compound; space group; case; method; remark; result; lab value
pyrite-type ZnO2; -; under biaxial strain of -4.5% in the (001) plane; r²SCAN; -; "lowest optical phonon at the zone centre (negative if imaginary) 106.5 cm⁻¹; mean electronic relative permittivity 3.789; long-wavelength refractive index (mean over directions) 1.946"; -
cubic MgHfPd2; No. 225; -; rSCAN; -; "density of states within about 0.2 eV of the Fermi level 0.545 states/eV per atom; mean Fermi velocity 6.359 10⁵ m/s"; -
tetragonal BaAuMg2Si; No. 107; -; GGA-PBEsol; -; bulk modulus 55 GPa; -
CdYAl4; Immm; -; GGA-PBEsol; without LO-TO splitting; top optical phonon 339 cm⁻¹; -
tetragonal YScPt2Sb2; No. 115; -; GGA-PBEsol; -; bulk modulus 117 GPa; -
hexagonal CsSrCO3F; No. 187; +1.5% (11-20) biaxial strain, out-of-plane dimension fixed; GGA-PBEsol; -; static permittivity 7.9; -
Ca2ZnPtN; P4/mmm; -; GGA-PBEsol; -; volume 17.6 Å³ per atom; -
hexagonal Ba2LiAuAs2; No. 187; -; r²SCAN; -; volume 27.4 Å³ per atom; -
orthorhombic Ru2PtNi; No. 65; -; HSE03; -; volume 13.2 Å³ per atom; -
tetragonal Ta4Pd; No. 139; -; OFR2; -; density of states within about 0.2 eV of the Fermi level 0.992 states/eV per atom; -
trigonal PtSi4C4Sn; No. 156; -; PET-OMat-S (machine-learned potential); -; lowest optical phonon at the zone centre (negative if imaginary) 50.97 cm⁻¹; -
trigonal RbPbSbCl6; No. 149; at a pressure of 0.5 GPa; GGA-PBEsol; -; volume 33.5 Å³ per atom; -
triclinic CaAgI5Br; No. 1; -; HSE; -; bulk modulus 12 GPa; -
V3PtN; Pmmm; -; MACE-MPA-0 (machine-learned potential); -; lowest optical phonon at the zone centre (negative if imaginary) 77.46 cm⁻¹; -
rhombohedral LiBeP; No. 166; -; GGA-PBEsol; -; "elastic constant C13 26.71 GPa; elastic constant C33 118.0 GPa; elastic constant C44 46.95 GPa; Poisson's ratio (Hill average) 0.184; longitudinal speed of sound in a polycrystal 8.452 km/s; transverse speed of sound in a polycrystal 5.259 km/s"; -
orthorhombic ZnSiAs2; No. 33; -; HSE; -; theoretical smallest direct gap 1.898 eV; ZnSiAs2 (chalcopyrite, I-42d): smallest direct gap = 2.12 eV (300 K, A transition, pseudodirect material)